Q: What does r²SCAN+rVV10 give for LaSTeY in R3m?
A: The plasmonic quality −ε1/ε2 at 633 nm is 0.67, the sunlight absorbed by an opaque piece is 54 %, the daylight through a 10 nm film is 65 %, the width of hyperbolic range is 0.00 eV and the mean interband ε2 from 800 to 2500 nm is 29.

Task: estimate the r²SCAN+rVV10 result for CdPS4Tl in P21/m.
Answer: electron effective mass 0.40 electron masses